Calculations on O vacancy close to the Si(111)/SiO₂ interface (z = 0.6 Å into a-SiO₂ (z = 0 at interface 1), bonding neighbors: 2 Si) with HISS (remark: one site in one model; the same calculation in HSE06 missed its lab check) yield an effective correlation energy U for defect charge q = +1 of -0.40 eV. With PBE0-D3(BJ)/SMD//B3LYP-D4, we obtain for the aqueous cleavage of the Si-N bond of Si(OSiH3)2(NH2)-NHSiH3 (a cluster model of silicon oxynitride) by H3PO4 with H3O⁺ (3 further explicit waters, etchant at 1 mol/L, its parts already together, associative path) (remark: this method missed its lab check; the change with temperature is unreliable; probably overstates the barrier, as another protonated group would leave first; ωB97M-V's Si-N barriers are far below those from measured etch rates) a log10(k_Eyring/s⁻¹) per bond at 80 °C with 1 mol/L pre-associated etchant of 9.7 and a log10(k_Eyring/s⁻¹) per bond at 160 °C with 1 mol/L pre-associated etchant of 9.7.